Simulation summary

compound; theory; remark; result
non-crystalline Si0.8Al0.2O0.87N0.69; r2SCAN+rVV10; a learned potential made the glass; "mass density ρm 2.831 g/cm³; Young's modulus 160 GPa; average cation coordination 4.04; mean bond length ⟨d⟩ 1.716 Å; formation energy relative to the pure elements -2.08 eV per atom"
amorphous Si33B26H22N19 at 2.500 g/cm³; r2SCAN+rVV10; a learned potential made the glass; "Young's modulus 174 GPa; mean coordination number ⟨r⟩ 4.22; mean bond length ⟨d⟩ 1.882 Å; formation energy relative to the pure elements -0.194 eV per atom; scalar pressure 5.9 GPa"
non-crystalline Al2O3-HfO2-Y2O3-TiO2 (26.8 mol% TiO2, 24.6 mol% Al2O3 and 16.2 mol% Y2O3, balance HfO2); DFT (r2SCAN); a learned potential made the glass; static dielectric constant 17.2
a-Co65B24Nb6Fe5; DFT (r2SCAN); a learned potential made the glass; "mass density ρm 8.210 g/cm³; mean coordination number ⟨r⟩ 12.1; mean bond length ⟨d⟩ 2.415 Å; formation energy relative to the pure elements -0.0185 eV per atom"
amorphous Zn71In29 oxide; r2SCAN with HSE06's shift; a learned potential made the glass; n(633 nm) 2.185
non-crystalline Al2O3-Y2O3-HfO2 (29.1 mol% HfO2 and 17.1 mol% Y2O3, balance Al2O3); r2SCAN with HSE06's shift; a learned potential made the glass; "calculated Tauc band gap 5.82 eV; n(633 nm) 1.823"
non-crystalline Zr0.46La0.21Si0.17Ba0.16O0.89N0.57; r2SCAN with HSE06's shift; a learned potential made the glass; "calculated Tauc band gap 3.43 eV; n(633 nm) 2.220"
amorphous Si34Ge26Se40; r2SCAN with HSE06's shift; a learned potential made the glass; n(1550 nm) 3.213
amorphous Si85P15 oxide; DFT (r2SCAN); a learned potential made the glass; static dielectric constant 4.06
non-crystalline ZnO-SnO2-Ga2O3 (40.4 mol% SnO2 and 6.4 mol% Ga2O3, balance ZnO); r2SCAN+rVV10; a learned potential made the glass; "mass density ρm 6.101 g/cm³; Young's modulus 117 GPa; average cation coordination 5.05; mean bond length ⟨d⟩ 2.025 Å; formation energy relative to the pure elements -1.72 eV per atom"
non-crystalline Nb2O5/WO3-doped TiO2 (17.6 mol% Nb2O5 and 7.1 mol% WO3); r2SCAN+rVV10; a learned potential made the glass; "mass density ρm 4.342 g/cm³; Young's modulus 97.0 GPa; average cation coordination 5.60; mean bond length ⟨d⟩ 1.939 Å; formation energy relative to the pure elements -3.06 eV per atom"
non-crystalline La2O3-HfO2-Al2O3 (27.6 mol% La2O3 and 21.6 mol% Al2O3, balance HfO2); r2SCAN+rVV10; a learned potential made the glass; "mass density ρm 6.531 g/cm³; Young's modulus 106 GPa; average cation coordination 5.89; mean bond length ⟨d⟩ 2.204 Å; formation energy relative to the pure elements -3.61 eV per atom"
amorphous La64Al24Hf6Sc6 oxide; r2SCAN with HSE06's shift; a learned potential made the glass; "calculated Tauc band gap 5.30 eV; n(633 nm) 2.001"
non-crystalline Se37S24Ge20As19; r2SCAN with HSE06's shift; a learned potential made the glass; n(1550 nm) 2.429
non-crystalline HfO2-TiO2-Ta2O5 (39 mol% TiO2 and 2.6 mol% Ta2O5, balance HfO2); r2SCAN with HSE06's shift; a learned potential made the glass; "calculated Tauc band gap 4.10 eV; n(633 nm) 2.240"
non-crystalline As48Se35Ga17; r2SCAN+rVV10; a learned potential made the glass; "mass density ρm 4.706 g/cm³; Young's modulus 27.4 GPa; mean coordination number ⟨r⟩ 2.99; mean bond length ⟨d⟩ 2.459 Å; formation energy relative to the pure elements -0.182 eV per atom"
non-crystalline Si0.52Ba0.35Zr0.13O1.33N0.22; DFT (r2SCAN); a learned potential made the glass; static dielectric constant 11.3
non-crystalline SiO2-CaO (35 mol% CaO, balance SiO2); r2SCAN with HSE06's shift; a learned potential made the glass; "calculated Tauc band gap 6.38 eV; n(633 nm) 1.577"
amorphous Nb41La26Al20Bi13 oxide; r2SCAN with HSE06's shift; a learned potential made the glass; "calculated Tauc band gap 4.09 eV; n(633 nm) 2.115"
non-crystalline In2O3-HfO2-Al2O3 (40 mol% HfO2 and 14.4 mol% Al2O3, balance In2O3); r2SCAN with HSE06's shift; a learned potential made the glass; n(633 nm) 2.002
non-crystalline Si0.62Mg0.17Y0.11B0.1O1.25N0.31; r2SCAN+rVV10; a learned potential made the glass; "mean bond length ⟨d⟩ 1.834 Å; formation energy relative to the pure elements -2.61 eV per atom"
non-crystalline In2O3-SnO2-Al2O3 (30.5 mol% SnO2 and 9.3 mol% Al2O3, balance In2O3); DFT (r2SCAN); a learned potential made the glass; static dielectric constant 15.5
amorphous Y36Zr35La29 oxide; r2SCAN+rVV10; a learned potential made the glass; "mass density ρm 5.609 g/cm³; Young's modulus 104 GPa; average cation coordination 6.44; mean bond length ⟨d⟩ 2.299 Å; formation energy relative to the pure elements -3.75 eV per atom"
non-crystalline Al2O3-SiO2 (40 mol% SiO2, balance Al2O3); a learned potential; -; "ρ_mass 2.747 g/cm³; atomic density (N) 81.54 atoms/nm³; mean coordination of the cations 4.322"
non-crystalline Al2O3-CaO-SiO2 (30.7 mol% Al2O3 and 17 mol% SiO2, balance CaO); r2SCAN with HSE06's shift; a learned potential made the glass; "calculated Tauc band gap 5.53 eV; n(633 nm) 1.673"
non-crystalline Si0.94N0.06 (2.399 g/cc); r2SCAN with HSE06's shift; "a learned potential made the glass; this method failed a lab check: refractive index"; n(633 nm) 4.282
non-crystalline S38Se32Si30; r2SCAN with HSE06's shift; a learned potential made the glass; n(1550 nm) 1.964
non-crystalline Si0.64Ge0.36O2; r2SCAN with HSE06's shift; a learned potential made the glass; "calculated Tauc band gap 5.83 eV; n(633 nm) 1.523"
amorphous La50Nb24Zr21Hf5 oxide; r2SCAN+rVV10; a learned potential made the glass; "mass density ρm 5.918 g/cm³; Young's modulus 89.1 GPa; average cation coordination 6.61; mean bond length ⟨d⟩ 2.302 Å; formation energy relative to the pure elements -3.55 eV per atom"
non-crystalline Te36As34Ge30; r2SCAN with HSE06's shift; a learned potential made the glass; n(1550 nm) 4.390
non-crystalline Si42Se31Te27; r2SCAN with HSE06's shift; a learned potential made the glass; n(1550 nm) 2.605
non-crystalline SrO-doped Al2O3 (21.4 mol% SrO); r2SCAN with HSE06's shift; a learned potential made the glass; "calculated Tauc band gap 5.44 eV; n(633 nm) 1.674"